Ga2TeSe (P-3m1), sheet, 3 layers by HSE06@PBE (remark: doubtful) → conduction band minimum below the vacuum level 4.08 eV
HfVO4 (I41md), (110) surface, 4.7 Å film by DFT-PBE → conduction band minimum below the vacuum level 4.61 eV
In3NPAs (P3m1), (11-20) surface, 4.0 Å film by DFT-PBEsol → conduction band minimum below the vacuum level 3.84 eV
(112̄0)-oriented trigonal ordered Si₀.₅Ge₀.₂₅Sn₀.₂₅ surface (P3m1), 4.1 Å thick hydrogen-passivated film by DFT-PBE → conduction band minimum below the vacuum level 3.08 eV
AlScGaN3 (I4mm), (110) surface, 6.5 Å film by vdW-DF → conduction band minimum below the vacuum level 2.56 eV
(112̄0)-oriented rhombohedral ScKSTe surface (R3m), film 4.1 angstroms in thickness by DFT-PBEsol → conduction band minimum below the vacuum level 2.98 eV
monoclinic molybdenum sulfide selenide (Pm), 2D form, 2-layer slab by HSE06@PBE (remark: doubtful) → conduction band minimum below the vacuum level 3.67 eV
Si₃H, 2D form by DFT-HSE06 → conduction band minimum below the vacuum level 3.50 eV